Calculated properties

magnesium cadmium telluride (Mg4CdTe5) (P3m1)
functional: r2SCAN+rVV10
highest phonon frequency: 289 cm-1
highest longitudinal phonon frequency at gamma: 289 cm-1
mean phonon frequency: 148 cm-1
Debye temperature of the mean phonon frequency: 283 K
widest phonon gap: 69 cm-1
zero point energy: 27.5 meV/atom

UWB4 (Cmmm)
functional: DFT-r2SCAN
highest phonon frequency: 897 cm-1
mean phonon frequency: 449 cm-1
Debye temperature of the mean phonon frequency: 862 K
widest phonon gap: 164 cm-1
zero point energy: 83.5 meV/atom
isochoric specific heat at 298 K: 0.216 J/(g K)

GeSiO4 (P3_121)
functional: DFT-r2SCAN
highest phonon frequency: 1127 cm-1
highest longitudinal phonon frequency at gamma: 1127 cm-1
mean phonon frequency: 497 cm-1
Debye temperature of the mean phonon frequency: 954 K
widest phonon gap: 262 cm-1
zero point energy: 92.5 meV/atom

Cu2ZrTeSeS (C2/m)
functional: DFT-r2SCAN
remark: may be too low, without LO-TO splitting
highest phonon frequency: 377 cm-1

silver indium tin sulfide (AgInSnS4) (Imma)
functional: DFT-r2SCAN
highest phonon frequency: 352 cm-1
mean phonon frequency: 188 cm-1
Debye temperature of the mean phonon frequency: 360 K
widest phonon gap: 0 cm-1
zero point energy: 34.9 meV/atom
isochoric specific heat at 298 K: 0.342 J/(g K)

post-perovskite CaSnO3
functional: DFT-r2SCAN
highest phonon frequency: 725 cm-1
highest longitudinal phonon frequency at gamma: 725 cm-1
mean phonon frequency: 345 cm-1
Debye temperature of the mean phonon frequency: 662 K
widest phonon gap: 0 cm-1
zero point energy: 64.1 meV/atom

calcium hafnium selenide (CaHfSe3) (P6_3/mmc)
functional: r2SCAN+rVV10
remark: has imaginary modes; may be too low, without LO-TO splitting
highest phonon frequency: 257 cm-1

Mg2Al2Te2Se3 (P-3m1)
functional: r2SCAN+rVV10
highest phonon frequency: 469 cm-1
mean phonon frequency: 178 cm-1
Debye temperature of the mean phonon frequency: 342 K
widest phonon gap: 77 cm-1
zero point energy: 33.1 meV/atom
isochoric specific heat at 298 K: 0.349 J/(g K)

CuFeCr4Se4S4 (F-43m)
functional: DFT-r2SCAN
remark: may be too low, without LO-TO splitting
highest phonon frequency: 354 cm-1

Sr3SF3 (R-3)
functional: DFT-r2SCAN
highest phonon frequency: 343 cm-1
highest longitudinal phonon frequency at gamma: 339 cm-1
mean phonon frequency: 180 cm-1
Debye temperature of the mean phonon frequency: 346 K
widest phonon gap: 0 cm-1
zero point energy: 33.6 meV/atom

BaAg2GeSe2S2 (C2)
functional: r2SCAN+rVV10
highest phonon frequency: 397 cm-1
highest longitudinal phonon frequency at gamma: 397 cm-1
mean phonon frequency: 146 cm-1
Debye temperature of the mean phonon frequency: 281 K
widest phonon gap: 74 cm-1
zero point energy: 27.2 meV/atom

stannite Cu2ZnGeTe4
functional: r2SCAN+rVV10
remark: may be too low, without LO-TO splitting
highest phonon frequency: 233 cm-1

Tb-Ga compound TbGa3 (P6_3/mmc)
functional: DFT-r2SCAN
highest phonon frequency: 209 cm-1
mean phonon frequency: 131 cm-1
Debye temperature of the mean phonon frequency: 251 K
widest phonon gap: 0 cm-1
zero point energy: 24.3 meV/atom
isochoric specific heat at 298 K: 0.261 J/(g K)

Sr-Ca-Ag-Bi compound SrCaAgBi (F-43m)
functional: r2SCAN+rVV10
remark: may be too low, without LO-TO splitting
highest phonon frequency: 176 cm-1

titanium vanadium oxide (TiV3O9) (Cc)
functional: r2SCAN+U
highest phonon frequency: 1009 cm-1
mean phonon frequency: 389 cm-1
Debye temperature of the mean phonon frequency: 747 K
widest phonon gap: 146 cm-1
zero point energy: 72.4 meV/atom
isochoric specific heat at 298 K: 0.691 J/(g K)

strontium indium hafnium oxide (Sr2InHfO6) (P2_1/c)
functional: DFT-r2SCAN
remark: may be too low, without LO-TO splitting
highest phonon frequency: 731 cm-1